First-principles data

- a-Ge–Si–Te–Se (24 at.% Ge, 10 at.% Si, 25 at.% Te and 41 at.% Se): r2SCAN+rVV10 (remark: a learned potential made the glass; this method failed its lab check; its conductivities tend to be low) vibrational thermal conductivity at 600 K in the Allen–Feldman model 0.142 W/m-K
- amorphous indium tin zinc oxide (In0.81Sn0.11Zn0.08O1.515): r2SCAN+rVV10 (remark: a learned potential made the glass; this method failed its lab check; its conductivities tend to be low) vibrational thermal conductivity at 100 K in the Allen–Feldman model 0.448 W/m-K, vibrational thermal conductivity at 150 K in the Allen–Feldman model 0.586 W/m-K, vibrational thermal conductivity at 200 K in the Allen–Feldman model 0.680 W/m-K, vibrational thermal conductivity at 250 K in the Allen–Feldman model 0.744 W/m-K, vibrational thermal conductivity at 400 K in the Allen–Feldman model 0.841 W/m-K, vibrational thermal conductivity at 500 K in the Allen–Feldman model 0.869 W/m-K
- a-Ti0.74Nb0.2Si0.06Ox: r2SCAN+rVV10 (remark: a learned potential made the glass; this method failed its lab check; its conductivities tend to be low) vibrational thermal conductivity at 100 K in the Allen–Feldman model 0.493 W/m-K, vibrational thermal conductivity at 150 K in the Allen–Feldman model 0.715 W/m-K, vibrational thermal conductivity at 200 K in the Allen–Feldman model 0.877 W/m-K, vibrational thermal conductivity at 250 K in the Allen–Feldman model 0.993 W/m-K, vibrational thermal conductivity at 400 K in the Allen–Feldman model 1.19 W/m-K, vibrational thermal conductivity at 500 K in the Allen–Feldman model 1.25 W/m-K
- a-In0.56Mg0.24Si0.2Ox: r2SCAN+rVV10 (remark: a learned potential made the glass; this method failed its lab check; its conductivities tend to be low) vibrational thermal conductivity at 100 K in the Allen–Feldman model 0.401 W/m-K, vibrational thermal conductivity at 150 K in the Allen–Feldman model 0.537 W/m-K, vibrational thermal conductivity at 200 K in the Allen–Feldman model 0.631 W/m-K, vibrational thermal conductivity at 250 K in the Allen–Feldman model 0.695 W/m-K, vibrational thermal conductivity at 400 K in the Allen–Feldman model 0.793 W/m-K, vibrational thermal conductivity at 500 K in the Allen–Feldman model 0.823 W/m-K